DFT results

a shorted capacitor of polar (Pca21) Hf0.5Zr0.5O2 (001) between Au(111) electrodes, 8 cation planes thick, ordered alloy, fcc Au strained to fit the film, abrupt single-domain model, polarization counted from cubic fluorite, polarized from bottom to top, with one O moved from the film's outermost layer into the electrode at the top interface, one per 79 Å², neutral cell, planes counted from the interface that the polarization points away from by r2SCAN+rVV10 (remark: not checked against measurements; an electrode reconstructed; the defect may be spread over several sites) -> change in band position relative to the Fermi level in cation plane 1 on introducing the defect -0.12 eV, change in band position relative to the Fermi level in cation plane 2 on introducing the defect -0.19 eV, change in band position relative to the Fermi level in cation plane 3 on introducing the defect -0.21 eV, change in band position relative to the Fermi level in cation plane 4 on introducing the defect -0.25 eV, change in band position relative to the Fermi level in cation plane 5 on introducing the defect -0.30 eV, change in band position relative to the Fermi level in cation plane 6 on introducing the defect -0.34 eV
short-circuited Ir(110)/Pca2_1-HfO2(001)/Ir(110) heterostructure, 8 cation planes thick, fcc Ir strained to fit the film, abrupt single-domain model, polarization counted from cubic fluorite, polarized from bottom to top, with one O moved from the film's outermost layer into the electrode at the bottom interface, one per 79 Å², neutral cell, planes counted from the interface that the polarization points away from by r2SCAN+rVV10 (remark: not checked against measurements) -> change in band position relative to the Fermi level in cation plane 1 on introducing the defect -0.01 eV, change in band position relative to the Fermi level in cation plane 2 on introducing the defect -0.07 eV, change in band position relative to the Fermi level in cation plane 3 on introducing the defect -0.06 eV, change in band position relative to the Fermi level in cation plane 4 on introducing the defect -0.06 eV, change in band position relative to the Fermi level in cation plane 5 on introducing the defect -0.05 eV, change in band position relative to the Fermi level in cation plane 6 on introducing the defect -0.03 eV